a-InGaZnO4 (cooling rate 270 K/ps), O atom (bonded to 1 In, 1 Ga and 1 Zn at 1.82 to 2.06 Å), quenched structure 5, no defects by LAK on r2SCAN geometries (remark: such values missed their lab check; a learned potential made the glass) → quadrupole coupling C_Q of ¹⁷O 5.81 MHz